At the r²SCAN level, NaVB₂O₆ (Cmc2₁, #36) shows a ΔH_f of -2.48 eV per atom. According to r²SCAN, Zr₄Co₇Ga (R3̄m, #166) has a ΔH_f of -0.27 eV per atom.